First-principles data

Calculations on SiGe (F-43m) with Be on 6.25% of the Ge sites (1.5×10²¹ cm⁻³) (ordered alloy, periodic array of neutral dopants, at the undoped r2SCAN lattice) with r2SCAN meta-GGA (remark: the same calculation in HSE06 missed its lab check) yield a change from spin-orbit coupling in the optical effective mass (undoped host with as many holes in rigid bands) of 3 %.
With transition-state theory on RPBE with PBEsol's prefactor, we obtain for a single Ag adatom at an A step (with a square microfacet) of Hf(0001) (remark: the same calculation in r2SCAN+rVV10 missed its lab check on barriers; the program warned about an electronic state; the slab's magnetism may be an artefact) a rate per path of hopping along the step's foot (25 °C) of 1.6e+08 s⁻¹, a rate per path of hopping along the step's foot (100 °C) of 1e+09 s⁻¹, a rate per path of hopping along the step's foot (250 °C) of 9.2e+09 s⁻¹ and a rate per path of hopping along the step's foot (400 °C) of 3.1e+10 s⁻¹.
With HSE06 hybrid DFT, we obtain for a Si dangling bond (backed by three Si) with B in place of the Si near the interface of Si2N2O on Si(001) (1.0 Å into the Si from interface 2) (remark: one site in one model) a net spin moment (charge state 0) of 0.00 μB, a length of the B atom's shortest bond, to Si (charge state 0) of 2.068 Å and an intrinsic atomic orbital (IAO) charge of the B atom (charge state 0) of -0.39 e.
Calculations on the aqueous cleavage of the Si-N bond of Si(OSi(OH)3)(OH)2-NHSiH3 (a cluster model of nitride with silica on it) by H2F3⁻ (associative pathway, 3 additional explicit waters, etchant concentration 1 mol/L) with r²SCAN-D4/SMD//B3LYP-D4 (remark: this method missed its lab check) yield a Gibbs energy of the reactant complex relative to the separated reactants (25 °C) of -3.2 kJ/mol, a Gibbs energy of the first transition state relative to the separated reactants (Si-F forms, 25 °C) of 21.6 kJ/mol, a Gibbs energy of the intermediate relative to the separated reactants (adduct, 25 °C) of -34.7 kJ/mol, a Gibbs energy of the second transition state relative to the separated reactants (Si-N breaks, 25 °C) of -22.4 kJ/mol and a Gibbs energy of the product complex relative to the separated reactants (25 °C) of -74.4 kJ/mol.
Calculations on the reaction P=O + HCl → P(Cl)-OH of one molecule with one P=O bond in Si32P4O74 model of phosphosilicate glass with one phosphorus atom per eight silicon atoms (at one 1.45 Å P=O bond of the attacked PO4 unit, selected for low transition-state energy, the doubly bonded O bound to 1 P) with r²SCAN+rVV10 (remark: not checked against measurements; the glass is a bond-switching model) yield an energy of the molecule beside the bond before it reacts (relative to the free gas and the empty glass) of -0.39 eV.
With HISS, we obtain for N substituting for O near the a-Al2O3/a-InGaZnO4 interface (site in the amorphous Al2O3 film, 2.6 Å off interface 2, CN = 2 (Al)) (remark: one site in one model; the same calculation in HSE06 missed its lab check) a transition level above valence band of amorphous InGaZnO4 (0/-1) of 3.37 eV.
With DD-RSH-CAM, we obtain for interstitial Au (Au(i)) in c-boron nitride (remark: the guest may have taken a host atom's site) a distance from the Au atom to its nearest neighbour, N (charge +3) of 1.93 Å, a distance from the Au atom to its nearest neighbour, N (charge +2) of 1.92 Å, a distance from the Au atom to its nearest neighbour, N (charge +1) of 1.95 Å and a distance from the Au atom to its nearest neighbour, N (charge -1) of 1.93 Å.
Calculations on HCOO* dissociation to CO2* + H* at the (100) surface of iridium with r²SCAN+rVV10//rev-vdW-DF2 (remark: the same calculation in rev-vdW-DF2 missed its lab check) yield an activation barrier from the adsorbed reactant of 0.73 eV.
Calculations on cleavage through a sheet of Ca on Cu sites in the (100) plane of Cu (Fm-3m) (3.92 Ca per nm² or 1 per 4 primitive cells of the plane, neutral cell, cut between atomic planes 1.79 Å apart) with r2SCAN meta-GGA (remark: not checked against measurements) yield a relaxed work of separation (both faces together) of 1.796 J/m².
Calculations on a Zn atom (with a share of the trapped electrons; neighbours O at 1.92 and 1.98 Å; nearest metal Zn at 2.49 Å; 3.0 Å from the defect) at interstitial H (charge -1; as a hydroxyl; nearest metals Zn at 2.4 Å, Zn at 2.4 Å, Zn at 2.4 Å, Zn at 2.6 Å and Zn at 2.7 Å) in amorphous indium zinc oxide with an atomic In:Zn ratio of 1:5 with r2SCAN meta-GGA (remark: not checked against measurements; a learned potential made the glass; metals trap two of the electrons, and in HSE06 such forms are almost never as stable as charge +1; includes a lasting rearrangement of the glass; without the cell's charged background, about 0.2 eV higher per unit of positive charge; with the core hole its sign may differ) yield an initial-state Zn 1s binding-energy shift (relative to its element's mean in the defect-free film) of 1.53 eV and an initial-state Zn 1s binding-energy shift (relative to the same atom without the defect) of 0.47 eV.
Calculations on the reaction Zn(C2H5)2(g) → ZnC2H5* + C2H5* (dissociative adsorption; ZnC2H5 goes to the N atom and C2H5 to the In atom) at two bonded surface atoms (bare In and bare N) on clean InN(10-10) surface (periodic surface cell, 1.61 nm²) with RPBE//r²SCAN+rVV10 (remark: not checked against measurements) yield an adsorption energy before reaction (negative if bound) of -0.28 eV and a reaction energy (from the separated reactants to the product) of -1.46 eV.
Calculations on the B-Na pair (BMg–NaMg) in rock salt magnesia (global-minimum configuration found for each charge state) with DD-r²SCAN (remark: the supercell may bias an open shell's anisotropy; not checked against measurements) yield a slope of the formation energy with tensile biaxial strain in the (001) plane (charge -1, Fermi level at the valence band top, minimum over orientations) of -104 meV/%, a slope of the formation energy with tensile biaxial strain in the (001) plane (charge -1, Fermi level at the valence band top, maximum over orientations) of -95 meV/%, a slope of the formation energy with tensile strain under uniaxial stress along [110] (charge -1, Fermi level at the valence band top, minimum over orientations) of -90 meV/% and a slope of the formation energy with tensile strain under uniaxial stress along [110] (charge -1, Fermi level at the valence band top, maximum over orientations) of 1 meV/%.
With PBEsol on r²SCAN geometries, we obtain for the recoil ejection of HfBr from the surface of hydroxylated monoclinic HfO2(001), with 7.6 bridging OH per nm², then modified (OH replaced by Br: 3.8 per nm²) (whole HfBr group kicked away from the surface along its normal, ligands shared with neighbours included, 5 Hf-O and 1 Br-Hf surface bonds, Hf 2.60 Å below the topmost atom, 1.06 nm² slab cell at 0 K) (remark: not checked against measurements) a frozen-atom removal energy (to take neutral HfBr far away with every atom frozen) of 21.05 eV.
Calculations on the aqueous cleavage of the Si-O bond of Si-OH at a corner of the cube Si8O12, whose other corners bear H (a cluster model of SiO2) by OH⁻ (associative pathway, 3 additional explicit waters, etchant concentration 1 mol/L) with PBE0-D3(BJ)/SMD//B3LYP-D4 (remark: this method missed its lab check; the change with temperature is unreliable) yield a log10 of the Eyring rate per bond in s⁻¹ (80 °C, 1 mol/L of etchant) of 2.5.
With transition-state theory on r²SCAN+rVV10, we obtain for the reaction Si-C + H2S → Si-SH + H-C of one molecule with one Si-C bond in amorphous SiOCN with 11 at.% H (Si40O40N18C10H14 model) (Si–C scission at a site chosen as representative, 1.86 Å bond, target Si bound to 2 O, 1 N and 1 C, leaving-group C to 2 H and 2 Si at 109°, 110° and 112° to the cleaved bond) (remark: not checked against measurements; the glass is a bond-switching model; no tunnelling or back reaction) a log10 of the prefactor in s⁻¹ (including the zero-point term, 25 °C) of 11.7, a log10 of the rate constant in s⁻¹ (once the molecule is beside the bond, 400 °C) of -12.4, a log10 of the rate per bond in s⁻¹ (in equilibrium with the gas at 1 bar, 400 °C) of -14.7, a log10 of the prefactor in s⁻¹ (including the zero-point term, 400 °C) of 11.5, a log10 of the rate constant in s⁻¹ (once the molecule is beside the bond, 900 °C) of -2.3 and a log10 of the rate per bond in s⁻¹ (in equilibrium with the gas at 1 bar, 900 °C) of -6.1.
With r²SCAN+rVV10, we obtain for antipolar orthorhombic (Pbca) ZrO2 doped with 18.8 cat.% Pr, charge-compensated by oxygen vacancies on 4.69% of the O sites (zero pressure, one Zr26Pr6O61 SQS) an effective coordination number of Pr of 7.1, a mean bond length of Pr of 2.410 Å, an effective coordination number of Zr of 6.5, a mean bond length of Zr of 2.144 Å, an effective coordination number of O of 3.3 and a mean bond length of O of 2.166 Å.
With HSE06 on r²SCAN geometries, we obtain for a Zn atom (neighbours O at 2.00, 2.01 and 2.03 Å; H at 1.62 Å; nearest metal Ga at 2.77 Å; 1.59 Å from the defect) at an O vacancy holding one H (charge 0; as H on metal; the missing O was bonded to 1 Ga and 2 Zn; nearest metals Zn at 1.6 Å, Ga at 1.9 Å, Zn at 1.9 Å, Ga at 3.3 Å and Ga at 3.4 Å) in amorphous gallium zinc oxide with an atomic Ga:Zn ratio of 1:1 (remark: not checked against measurements; a learned potential made the glass; the isotropic part lacks core polarization; this form is never the stable one in HSE06) an isotropic ⁶⁷Zn hyperfine coupling of -14.3 MHz, a principal ⁶⁷Zn hyperfine value (smallest in size) of -4.0 MHz, a principal ⁶⁷Zn hyperfine value (middle in size) of -15.9 MHz and a principal ⁶⁷Zn hyperfine value (largest in size) of -22.9 MHz.
Calculations on a •N≡Al2Ga center near the Si3N4 interface with polar Al0.25Ga0.75N surfaces (0.8 Å into the Al0.25Ga0.75N from interface 2, the N face, (000-1), of Al0.25Ga0.75N against Si3N4, total charge 0, reaction: N-H → bare N + H on a nearby anion) with RPBE + transition-state theory with a kT/h prefactor (remark: one path at one site in one model; not checked against measurements) yield a log10 of the zero-point-corrected forward rate per second (at 125 °C) of 6.8, a log10 of the zero-point-corrected forward rate per second (at 400 °C) of 9.5, a log10 of the zero-point-corrected reverse rate per second (at 125 °C) of 7.8 and a log10 of the zero-point-corrected reverse rate per second (at 400 °C) of 10.1.
Calculations on an O atom (bonded to 4 Zn; 2.81 Å from the defect) at an O vacancy with one H 3.9 Å away (charge -1; as H on metal; the missing O was bonded to 1 Ga and 3 Zn; the metals nearest to the vacant site are Zn at 1.5 Å, Zn at 1.6 Å, Zn at 1.8 Å, Zn at 2.0 Å and Zn at 3.3 Å) in amorphous gallium zinc oxide with an atomic Ga:Zn ratio of 1:2 with LAK on r²SCAN geometries (remark: such values missed their lab check; a learned potential made the glass; metals trap two of the electrons, and in HSE06 such forms are almost never as stable as charge +1) yield a quadrupole coupling C_Q of ¹⁷O of 2.32 MHz.
Calculations on the Sn–vacancy pair (SnC–VC) in C (carbon) (Fd-3m) (charge 0, spin 1, about D3d symmetry, nucleus: C with 4 C at 1.54 to 1.55 Å, 2.41 Å from the atom with the most spin, mean of 6 alike) with HSE06 hybrid DFT yield an isotropic ¹³C hyperfine coupling a of 6.40 MHz, an axial ¹³C hyperfine coupling b (A∥ = a + 2b) of 1.24 MHz, a net spin on the atom (in its Voronoi cell) of 0.017 electrons, a net s spin on the atom (in its PAW sphere) of 0.002 electrons and a net p spin on the atom (in its PAW sphere) of 0.012 electrons.
Calculations on an O atom (neighbours Ga at 1.84 Å (which has 4 O), Ga at 1.87 Å (4 O), Zn at 2.06 Å (2 O); 3.32 Å from the defect) at an O vacancy (charge 0; the missing O was bonded to 2 Ga and 2 Zn; nearest metals Zn at 1.6 Å, Zn at 1.6 Å, Ga at 1.9 Å, Ga at 2.5 Å and Ga at 3.5 Å) in amorphous gallium zinc oxide with an atomic Ga:Zn ratio of 2:1 (convolved with a 1 eV broadening function, energies calibrated on the observed peak of ZnO) with r²SCAN with half a core hole (remark: not checked against measurements; a learned potential made the glass) yield a peak cross-section of the O K-edge absorption (1st of 3 peaks) of 1.10 Mb, a peak cross-section of the O K-edge absorption (2nd of 3 peaks) of 1.15 Mb and a peak cross-section of the O K-edge absorption (3rd of 3 peaks) of 0.45 Mb.
With optB88-vdW//rev-vdW-DF2, we obtain for the reaction AlH(CH3)I* → AlHI* + CH3* on Al/Cu-terminated θ-CuAl2(101) (remark: the same calculation in rev-vdW-DF2 missed its lab check) an activation barrier from the adsorbed reactant of 0.66 eV and an energy of the transition state relative to the gas-phase reactant of -0.96 eV.
With PBE0-D3(BJ)/SMD//B3LYP-D4, we obtain for the wet chemical oxidation of the Zn-Se bond in ZnSe (cluster model Zn(OH)(H2O)2-SeH) by aqueous Br2 (with 3 more explicit water molecules and 1 mol dm⁻³ etchant, oxidation in more than one step, not the most favourable route found) (remark: this method missed its lab check; rough, as a constrained structure stands in for a saddle; the vibrations don't confirm a saddle; the metal has fewer neighbors than in many solids, so may react far more easily than its film; the metal may hold too few waters; ωB97M-V's barriers on metals are below measured ones) a Gibbs energy barrier at 25 °C (largest rise from the reactants or any minimum reached first) of 14.7 kJ/mol.
Calculations on a 4-atom Ag cluster on bare CoSi2(111), ending in a Si-Co-Si trilayer (prior to any reaction with the substrate) with RPBE (remark: the same calculation in r2SCAN+rVV10 missed its lab check) yield an energy of the heaped or upright form less the flat-lying form of 0.08 eV.